First-principles data

DFT (PBEsol) run on LaAuS2O (P21) (remark: doubtful: the cell and its end members may not have kept one structure) finished: formation energy referenced to the P21/m phases of LaAuO3 and LaAuS3 = 46.25 meV atom⁻¹
optB88-vdW run on Au2La2S5O (No. 1) finished: formation energy referenced to the P21/m phases of LaAuO3 and LaAuS3 = 18.21 meV atom⁻¹